KS (P63/mmc); DFT-PBEsol; average high-frequency dielectric constant: 3.478; mean long-wavelength refractive index: 1.865
B1 BaO, (001)-plane biaxial strain: -1.2%; EV93; average high-frequency dielectric constant: 4.022; mean long-wavelength refractive index: 2.006; ne − no: -0.018; vs experimental value: unstrained BaO (halite type, Fm-3m): refractive index 1.958 (at 589 nm); unstrained BaO (rocksalt, Fm-3m): electronic permittivity 3.83
monoclinic Sr2ZnO2Br2 (C2/m); r2SCAN+D3(BJ)-ATM; average high-frequency dielectric constant: 3.500; mean long-wavelength refractive index: 1.871
trigonal RbRhS2 (P-3m1); DFT-PBEsol (remark: doubtful); average high-frequency dielectric constant: 9.933; mean long-wavelength refractive index: 3.152
monoclinic Y2SnTe4 (C2/m); DFT-PBEsol (remark: doubtful); average high-frequency dielectric constant: 13.43; mean long-wavelength refractive index: 3.664
BeHgGeSe4 (I-4); DFT-PBEsol (remark: doubtful); average high-frequency dielectric constant: 9.936; mean long-wavelength refractive index: 3.152
rhombohedral MgPO3 (R-3); DFT (LDA); average high-frequency dielectric constant: 4.988; mean long-wavelength refractive index: 2.233; ne − no: -0.077
Cd2GeSe4 (I-42m); DFT-PBEsol (remark: doubtful); average high-frequency dielectric constant: 7.324; mean long-wavelength refractive index: 2.706
orthorhombic RbK2F3 (Immm); DFT-PBEsol; average high-frequency dielectric constant: 2.028; mean long-wavelength refractive index: 1.424
tetragonal CsRb2KH4 (P4/mmm); DFT-PBEsol; average high-frequency dielectric constant: 3.021; mean long-wavelength refractive index: 1.738; ne − no: 0.005
monoclinic MgV2S6 (C2/m), (001)-plane biaxial strain: +3%; DFT-PBEsol (remark: doubtful); average high-frequency dielectric constant: 10.86; mean long-wavelength refractive index: 3.295
monoclinic Mg2SnS3O (Cm); DFT-r2SCAN (remark: doubtful); average high-frequency dielectric constant: 4.891; mean long-wavelength refractive index: 2.212
orthorhombic Y2AlN3 (Immm); DFT-PBEsol (remark: doubtful); average high-frequency dielectric constant: 9.316; mean long-wavelength refractive index: 3.052
NaLiNb2O4 (P-6m2), 2 + 2 superlattice; DFT-PBEsol; average high-frequency dielectric constant: 8.253; orientation-averaged phonon thermal conductivity at 300 K: 18.84 W/m·K; lattice thermal conductivity perpendicular to the c axis at 300 K: 26.09 W/m·K; lattice contribution to the c-axis thermal conductivity at 300 K: 4.332 W/m·K; average κL at 300 K (isotopically pure): 19.00 W/m·K; mean long-wavelength refractive index: 2.873
monoclinic Rb2Pb2S3 (C2/m); DFT-PBEsol; average high-frequency dielectric constant: 6.402; mean long-wavelength refractive index: 2.530
cubic B4AsP3 (P-43m); DFT-PBEsol (remark: doubtful); average high-frequency dielectric constant: 9.526; orientation-averaged phonon thermal conductivity at 300 K: 331.5 W/m·K; average κL at 300 K (isotopically pure): 352.7 W/m·K; mean long-wavelength refractive index: 3.087
rhombohedral Ga7P3As4 (R3m); DFT-PBEsol (remark: doubtful); average high-frequency dielectric constant: 12.34; orientation-averaged phonon thermal conductivity at 300 K: 27.62 W/m·K; lattice thermal conductivity perpendicular to the c axis at 300 K: 31.19 W/m·K; lattice contribution to the c-axis thermal conductivity at 300 K: 20.47 W/m·K; average κL at 300 K (isotopically pure): 28.30 W/m·K; mean long-wavelength refractive index: 3.512
Rb2AsOF5 (I4mm); DFT-PBEsol; average high-frequency dielectric constant: 2.128; mean long-wavelength refractive index: 1.459; ne − no: 0.014
YScSb2O8 (I-4m2); HLE16; average high-frequency dielectric constant: 3.810; mean long-wavelength refractive index: 1.952; ne − no: 0.172
orthorhombic BaSi2 (Pnma), +0.5% axial strain in the [001] direction; DFT-r2SCAN (remark: doubtful); average high-frequency dielectric constant: 10.25; mean long-wavelength refractive index: 3.202
tetragonal LaAgW2O8 (I-4); DFT-PBEsol; average high-frequency dielectric constant: 4.669; mean long-wavelength refractive index: 2.161; ne − no: -0.019
tetragonal MgCdSi2As4 (I-4); DFT-PBEsol (remark: doubtful); average high-frequency dielectric constant: 11.86; orientation-averaged phonon thermal conductivity at 300 K: 7.590 W/m·K; lattice thermal conductivity perpendicular to the c axis at 300 K: 7.861 W/m·K; lattice contribution to the c-axis thermal conductivity at 300 K: 7.049 W/m·K; average κL at 300 K (isotopically pure): 7.706 W/m·K; mean long-wavelength refractive index: 3.443
KBeSb (P63/mmc); DFT-PBEsol (remark: doubtful); average high-frequency dielectric constant: 7.976; mean long-wavelength refractive index: 2.824
tetragonal Mg2GeSiP4 (I-4); r2SCAN+D3(BJ)-ATM; average high-frequency dielectric constant: 8.056; mean long-wavelength refractive index: 2.838